Simulation summary

An O atom (bonded to 2 In and 1 Ga; 3.87 Å from the defect) at an O vacancy (charge +2; the missing O was bonded to 1 In and 2 Ga; nearest metals Ga at 1.9 Å, Ga at 2.0 Å, In at 2.6 Å, In at 3.0 Å and Zn at 3.5 Å) in low-density amorphous InGaZnO4 (5.24 g/cm³) was studied in r2SCAN (remark: not checked against measurements; a learned potential made the glass; without the cell's charged background, about 0.2 eV higher per unit of positive charge; with the core hole its sign may differ), where its initial-state O 1s core-level binding energy shift relative to the O average in the defect-free film equals 0.21 eV and its initial-state O 1s core-level binding energy shift relative to the same atom in the defect-free structure equals 0.07 eV.